Calculated properties

DFT (r2SCAN) predicts that LaSc2S4 (No. 63) has a wavelength (dip in reflectance) of 720 nm and a reflectance (dip in reflectance) of 10 %.
DFT (r2SCAN) gives CaRuGa4 (Pmma) a wavelength (dip in reflectance) of 580 nm and a reflectance (dip in reflectance) of 48 %.
DFT (r2SCAN) predicts that Hf2Ir2Sn (P4/mbm) has a wavelength (dip in reflectance) of 420 nm and a reflectance (dip in reflectance) of 47 %.
r2SCAN+rVV10 predicts that Y6GaTe3Se2 (No. 12) has a wavelength (dip in reflectance) of 420 nm and a reflectance (dip in reflectance) of 25 %.